Simulation summary

With r2SCAN meta-GGA, we obtain for a (010)-oriented surface of tin selenide Sn2Se3 [Pnma, No. 62] (slab thickness = 4.0 Å) an E_vac − E_CBM of 3.7 eV.
Calculations on a (110) film of RaTe (about 13 Å thick, with Sr for the outermost Ra) with HSE06 hybrid DFT yield an E_vac − E_CBM of 2.6 eV.
With DFT (PBEsol), we obtain for a (100)-oriented surface of ordered PbS0.8Te0.2 [Immm, No. 71] (slab thickness = 8.5 Å) an E_vac − E_CBM of 3.6 eV.
With TASK, we obtain for a 2D slab of lead manganese bromide PbMn2Br6 [C2/m, No. 12] (1 monolayer) an E_vac − E_CBM of 2.7 eV.
Calculations on a Cr dopant on a Pt site in a sheet of manganese platinum oxide MnPt3O8 (1 out of 9) with HSE06 hybrid DFT yield an E_vac − E_CBM of 6.8 eV.
Calculations on a (001)-oriented film of lithium calcium arsenide LiCaAs (~8 Å thick, outermost Ca replaced by Ba) with DFT (PBEsol) yield an E_vac − E_CBM of 1.4 eV.
Calculations on a neutral Bi antisite on the Br site in a sheet of BiSeBr (periodic cell with 36 atoms) with r2SCAN meta-GGA (remark: doubtful) yield an E_vac − E_CBM of 5.0 eV.
Calculations on a (010)-oriented surface of ordered Sn0.75Ge0.25O2 [Immm, No. 71] (slab thickness = 9.9 Å) with DFT (PBEsol) yield an E_vac − E_CBM of 6.8 eV.